Task: estimate the r2SCAN+rVV10//rev-vdW-DF2 result for the reaction Ir(Me-amd)(CO)2* + O* → Ir(CO)2* + CH3NC(CH3)(O)NCH3* on Ir(111) precovered with 7.4 O per nm² (1.61 nm² cell, Me-amd: N,N'-dimethylacetamidinate) (remark: the same calculation in rev-vdW-DF2 missed its lab check on clean surfaces' barriers; the barrier may be too high, as the path starts above the reactants' lowest state; a lower path may have been missed; only an estimate, as no saddle converged).
Answer: Ea relative to separately adsorbed reactants 2.33 eV

Q: What does optB88-vdW//rev-vdW-DF2 give for the reaction Ru(CH2CHCHCH2)(PhEt)* + O* → Ru(CH2CHCHCH)(PhEt)* + OH* on Ru(0001) precovered with 5.0 O per nm² (1.59 nm² cell, PhEt: ethylbenzene) (remark: the same calculation in rev-vdW-DF2 missed its lab check on clean surfaces' barriers; a pose with a barely broken bond is lower; an adsorbed state may be short-lived)?
A: The Ea relative to separately adsorbed reactants is 1.44 eV.

Q: What does RPBE//rev-vdW-DF2 give for *CHCHCCHCCH + *O → *CHCCHCCHC + *OH on Rh(100)?
A: The Ea relative to separately adsorbed reactants is 1.15 eV.